DFT results

| crystal | method | remark | minimum energy thermochemically required for the reaction at 0 K [eV] |
|---|---|---|---|
| gas-phase dissociative ionization e⁻ + Cu(OMe) → Cu⁺ + OCH3 + 2 e⁻ | CCSD(T)//ωB97X-D3(BJ) | not checked against measurements | 10.40 |